{"formula": "Y4SnPSe2", "sg": "P2/m, No. 10", "xc": "r2SCAN+rVV10", "unscreened Drude plasma energy [eV]": 3.61, "lowest unscreened intraband plasma energy over electric-field directions [eV]": 3.52, "lowest plasmon energy [eV]": 15.84, "solar absorptivity of the opaque material [%]": 63, "daylight transmittance of a 10 nm film [%]": 47, "width of the hyperbolic region [eV]": 0.00}